First-principles data

gaseous TaCl3Br2 (name: dibromotrichlorotantalum) was studied in binary-encounter-Bethe (BEB) theory on Hartree-Fock orbitals with an ωB97M-V threshold (remark: not checked against measurements; Hartree-Fock's electronic state may differ from DFT's), where its total electron-impact ionization cross section at 100 eV equals 18.9 Å², its total electron-impact ionization cross section at 200 eV equals 14.6 Å², its total electron-impact ionization cross section at 500 eV equals 8.38 Å² and its total electron-impact ionization cross section at 1000 eV equals 5.03 Å². Within r²SCAN+rVV10//rev-vdW-DF2, SiH4(a) + F(a) → SiH3(a) + HF(a) on tetragonal WSi2(112) (Si-terminated) (remark: the same calculation in rev-vdW-DF2 missed its lab check) is found to have an activation barrier from the separately adsorbed reactants of 2.05 eV. The reaction Ru(chd)(CO)3 → Ru(chd)(CO)2* + CO* (Ru(chd)(CO)3 = tricarbonyl(1,3-cyclohexadiene)ruthenium) on Cu (111), bare (0.88 nm² supercell) was studied in optB88-vdW//r²SCAN+rVV10 (remark: not checked against measurements), where its reaction energy (from the separated reactants to the adsorbed products) equals -1.22 eV. Aluminum substituting for silicon at a double Shockley-type stacking fault on (0001), (6,2) in Zhdanov notation, in carborundum (space group P6_3mc) (4H polytype, Zhdanov symbol read towards the Si-terminated face, charge state q = -1) was studied in HSE06 on r²SCAN geometries (VASP) (remark: not checked against measurements; uncertain by about 0.01 eV from the potential step across the fault), where its segregation energy (on the site nearest the fault plane, negative if bound, from the bulk's hexagonal site, from the side of the polar fault on which the guest's energy is lower) equals 0.214 eV and its segregation energy (on the lowest site near the fault, negative if bound, from the bulk's hexagonal site, from the side of the polar fault on which the guest's energy is lower) equals 0.072 eV. Within PBEsol (partly with r²SCAN force constants) + T-matrix and Boltzmann transport, F on O's site in rutile GeO2 (space group P42/mnm) (charge +1, no free-carrier scattering, averaged over directions) (remark: the same calculation in r2SCAN missed its lab check on dopants that give free carriers; the defect's scattering is probably a little low) is found to have a threshold defect concentration (lowering the lattice thermal conductivity at 300 K by 10%) of 1.2e+20 cm⁻³. the gas-phase dissociative electron attachment e⁻ + MoO2(NMe2) → MoO(NMe2)⁻ + O was studied in r²SCAN-D4//ωB97X-D3(BJ) (remark: not checked against measurements), where its thermochemical threshold energy at 0 K equals 6.24 eV. Within PBE0-D3(BJ)//ωB97X-D3(BJ), the ionizing collision of an electron with a free PdOF molecule producing PdF + O⁺ + 2e (remark: not checked against measurements) is found to have a thermochemical threshold energy at 0 K of 16.68 eV. C54 TiGe2 (space group Fddd) ((001) top surface, current in that plane and perpendicular to [110], single crystal with fully diffuse surfaces, with a the shortest axis and c the longest) was studied in r²SCAN + a Boltzmann size-effect model (remark: not checked against measurements; its bulk resistivity comes from a calculation that missed its lab check), where its thin-film resistivity at 295 K (5 nm thick) equals 22.7 μΩ cm, its thin-film resistivity at 295 K (10 nm thick) equals 18.5 μΩ cm and its thin-film resistivity at 295 K (20 nm thick) equals 16.0 μΩ cm. the gas-phase reaction In(NiPr2)3 → In(NiPr2)2 + NiPr2 was studied in a collision-limit estimate on ωB97M-V//PBE0-D3(BJ) (remark: not checked against measurements), where its log10 of an upper bound on the high-pressure rate constant in s⁻¹ (200 °C) equals -4.5, its log10 of an upper bound on the high-pressure rate constant in s⁻¹ (300 °C) equals 0.0 and its log10 of an upper bound on the high-pressure rate constant in s⁻¹ (400 °C) equals 3.1. polar Pca2₁ HfO2 containing Gd on 6.25% of cation sites together with compensating O-site vacancies on 1.56% of O sites (Hf30Gd2O63 SQS (one configuration), (111) film, in-plane strain +3% biaxial, single domain, long axis labelled 1, polarization axis labelled 3 with its sense taken from the fluorite parent) was studied in LDA (remark: not checked against measurements; functionals disagree widely), where its piezoelectric constant d33,f of a clamped film (along its normal) equals 1.49 pm/V. An N atom (in C5H15N2Si; bonded to 2 C and Si; one of 2 alike) of the adsorbed product of the step N-H* + SiMe2(NMe2)2 → N-SiMe(NMe2)2* + CH4 on β-Si3N4 (0001) facet functionalized with NH2 at 6.0/nm² and NH at 6.0/nm² (θ = 0.67 nm⁻²) was studied in r²SCAN on r²SCAN+rVV10 geometries (remark: the product may have lower forms), where its Bader charge of N (ground state) equals -1.53 e, its Bader charge of N (with the core hole, counting its charge) equals -1.31 e, its adsorbate's gain of Bader electrons with the core hole (which overstates the charge transfer) equals 0.10 and its range of the initial-state N 1s shifts over the like atoms (highest less lowest) equals 0.22 eV. An In atom (with a share of the trapped electrons; neighbours O at 2.05, 2.12, 2.22 and 2.36 Å; nearest metal In at 2.74 Å; 2.78 Å from the defect) at interstitial H (charge -1; as a hydroxyl; nearest metals Ga at 2.4 Å, In at 2.7 Å, In at 2.8 Å, Zn at 3.0 Å and In at 3.0 Å) in amorphous indium gallium zinc oxide with an atomic ratio of In:Ga:Zn = 1:1:2 was studied in r²SCAN ΔSCF (remark: not checked against measurements; a learned potential made the glass; it may ionize in a larger cell; metals trap two of the electrons, and in HSE06 such forms are almost never as stable as charge +1; includes a lasting rearrangement of the glass; without the cell's charged background, about 0.2 eV higher per unit of positive charge), where its core-level In 3d binding-energy shift (relative to its element's mean in the defect-free film) equals -0.47 eV. Within transition-state theory on r²SCAN+rVV10, isolated Co_ad on H:Si(100)-(2×1) (one Si–H bond per dimer atom) (remark: this method missed its lab check on barriers; a lower route may have been missed; it lies within the top layers, so is no ordinary adatom) is found to have a rate per path of hopping in the easiest direction (25 °C) of 8.9e-17 s⁻¹, a rate per path of hopping in the easiest direction (100 °C) of 6.6e-11 s⁻¹, a rate per path of hopping in the easiest direction (250 °C) of 0.00033 s⁻¹ and a rate per path of hopping in the easiest direction (400 °C) of 1.7 s⁻¹. the reaction Ru(tmm)(CO)* → Ru(CO)* + tmm* on Ru(0001) (tmm: trimethylenemethane) was studied in harmonic transition-state theory on optB88-vdW//rev-vdW-DF2 (remark: the same calculation in rev-vdW-DF2 missed its lab check on barriers; close to its periodic image, so may depend on the cell's size), where its log10 of the forward rate constant in s⁻¹ (200 °C) equals 5.1, its log10 of the forward rate constant in s⁻¹ (300 °C) equals 6.4, its log10 of the forward rate constant in s⁻¹ (400 °C) equals 7.3 and its log10 of the backward rate constant in s⁻¹ (300 °C, per site at unit coverages) equals 6.9. Within HISS, substitutional N on the O site in amorphous In-Ga-O (In:Ga = 1:2) (relative to half a molecule each of N2 and O2, electron chemical potential at the CBM, O site originally bonded to Ga at 1.88, 1.91 and 1.95 Å) (remark: a learned potential made the glass; not checked against measurements, and a related check on crystals missed; a single hole may be bound too weakly; one site in one model) is found to have a formation energy (charge 0) of 4.45 eV. The reaction Si-O + H2S → Si-SH + H-O of one molecule with one Si-O bond in organosilicate glass (SiCOH) with two methyl groups to three Si (modelled as Si27C18O45H54) (at one 1.62 Å bond picked as typical, with the attacked Si bonded to 4 O, and the leaving O to 2 Si at an angle of 139° to the bond) was studied in transition-state theory on r²SCAN+rVV10 (remark: not checked against measurements; the glass is a bond-switching model; may be several orders of magnitude too high; rough, as the saddle's unstable mode wasn't resolved; no tunnelling or back reaction), where its log10 of the rate constant in s⁻¹ (once the molecule is beside the bond, 25 °C) equals -25.7 and its log10 of the rate per bond in s⁻¹ (in equilibrium with the gas at 1 bar, 25 °C) equals -27.0.